{"compound": "Fe3CoAl4", "space_group": "P4/mmm", "method": "PBEsol", "atomic volume [Å³/atom]": 11}
{"compound": "Ta2GaB", "space_group": "#194", "method": "r2SCAN", "atomic volume [Å³/atom]": 15}
{"compound": "Cr4Sn3(BP3O12)(PO4)5", "space_group": "#8", "method": "r²SCAN+U", "atomic volume [Å³/atom]": 12}
{"compound": "ScZr4Te4", "space_group": "#87", "method": "r²SCAN+rVV10", "atomic volume [Å³/atom]": 25}